GFN1-xTB (tight binding) run on rhombohedral Ge3C (No. 160), neutral Ge antisite on the C site (Ge_C), 28-atom supercell finished: DOS near EF (about ±0.4 eV) = 0.222 states/eV per atom
optB88-vdW run on trigonal Sn2Si4C5Ge (No. 156) finished: DOS near EF (about ±0.4 eV) = 0.121 states/eV per atom
DFT-LDA run on MnP-type NiGe, (010) slab, slab thickness = 3.5 Å finished: DOS near EF (about ±0.4 eV) = 0.678 states/eV per atom
GGA-PBE run on orthorhombic ordered W0.75Mo0.25Si2 (No. 47) finished: DOS near EF (about ±0.4 eV) = 0.136 states/eV per atom
GGA-PBE run on Ru5Pt3 (Pmm2), neutral Ru vacancy (site 4 of 5), 32-atom cell finished: DOS near EF (about ±0.4 eV) = 1.195 states/eV per atom
GGA-PBEsol run on trigonal AgYMg (No. 157), neutral Y vacancy (V_Y), 27-atom supercell finished: DOS near EF (about ±0.4 eV) = 0.830 states/eV per atom
GGA-PBEsol run on rhombohedral Fe2O3 (No. 167), neutral Li interstitial (Li_i), 40-atom supercell finished: DOS near EF (about ±0.4 eV) = 0.726 states/eV per atom, spin polarisation in the vicinity of the Fermi level = -75.48 %, total spin moment ms of the cell = 15 μB, maximum site-projected spin moment = 0.819 μB
DFT-LDA run on Cd2SSe (R-3m) finished: DOS near EF (about ±0.4 eV) = 0.152 states/eV per atom